Calculated properties

formula & space group & system & functional & remark & net p-electron spin within the atom's projector augmented-wave sphere [electrons] \\
\hline
MgO & Fm-3m & Li on Mg's site next to Li on Mg's site, charge 0, spin 1, about D2h symmetry, nucleus: O with 4 Mg at 2.09 to 2.12 Å and 2 Li at 2.38 to 2.39 Å, with the most spin, mean of 2 alike & hybrid DFT (HSE06) & HSE06, which gave the structure, may spread the hole too far & 0.591 \\